Calculated properties

| compound | space group | theory | E_f [eV per atom] |
|---|---|---|---|
| Fe3Pt4Zn | Pmmm | DFT-r2SCAN | -0.38 |
| tetragonal NaAg5Cl8 | I-4, tetragonal | r2SCAN+rVV10 | -0.84 |
| trigonal NaBiCoCl6 | P-31c, trigonal | r2SCAN+U+rVV10 | -1.32 |
| rhombohedral Zr4C2Se | R-3m, rhombohedral | DFT-r2SCAN | -1.06 |